First-principles data

compound; space group; method; remark; mixing energy relative to Hf5BN4 and Zr5BN4 in the I4/m structure [meV atom⁻¹]
Hf2Zr3BN4; C2/m; SCAN+rVV10; doubtful: it includes the strain energy of another functional's geometry; 2.291